Compound  Case  Theory  Remark  Density of atomic contacts across the interface between film-side O and electrode-side Ti [per nm²]  min. contact length (film O to electrode Ti) [angstrom]  Average O–Ti contact length (O in the film, Ti in the electrode) [angstrom]  Density of atomic contacts across the interface between film-side Zr and electrode-side Ti [per nm²]  min. contact length (film Zr to electrode Ti) [angstrom]  Average Zr–Ti contact length (Zr in the film, Ti in the electrode) [angstrom]
orthorhombic (Pca2_1) ZrO<sub>2</sub>(001) ferroelectric capacitor with Ti-terminated TiN(111) electrodes at zero bias  8 cation planes thick, rock-salt TiN strained to fit the film, abrupt single-domain model, polarization counted from cubic fluorite, with 1/2 O added for each outermost cation at its top interface, polarized away from the top interface, at the interface that the polarization points away from  r2SCAN+rVV10  not checked against measurements  33.8  2.07  2.17  23.8  2.99  3.44